DFT results

B2GP-PLYP-D3(BJ)//ωB97X-D3(BJ) run on gas-phase dissociative electron attachment e⁻ + SbH2(OSiMe3) → SbH2⁻ + OSiMe3 (remark: not checked against measurements) finished: thermochemical onset at 0 K = 2.25 eV
DFT-r2SCAN run on diamond cubic Si (space group Fd-3m), Sb on Si's site next to interstitial C, net spin 0 μB at charge +1 and 1 μB at charge 0 (remark: such values missed their lab check) finished: spectral width of the emission at T = 0 K (e⁻ capture, initial q = +1) = 0.05 eV, emission linewidth at 0 K for hole capture by the 0 charge state = 0.12 eV
DFT-r2SCAN run on H_i near SiO₂ on polar-face 4H-SiC (model 3), 4.7 Å into the 4H-SiC from interface 2, the C face, (000-1), of 4H-SiC against SiO2, bonded to 1 C at charge +1, bonded to 3 Si at charge -1 (remark: one site in one model; the same calculation in HSE06 missed its lab check) finished: effective electron correlation energy, U_eff, of the defect in charge state 0 = -1.00 eV
DFT-HSE06 run on IGZO (space group R3m), boron interstitial, ordered host, defect in charge state +3 finished: d_NN(B–O) = 1.37 Å, B–O stretching force constant for the nearest O atom = 26.5 eV/Å², interatomic distance r(B–O) to the 2nd through 3rd closest O atoms = 1.40 Å, bond-stretching force constant between boron and each of its 2nd to 3rd closest oxygen atoms = 21.0 eV/Å², B–Zn interatomic distance (2 closest Zn neighbours) = 2.41 Å, B–Zn bond-stretching stiffness for each of the 2 Zn atoms closest to B = 5.0 eV/Å²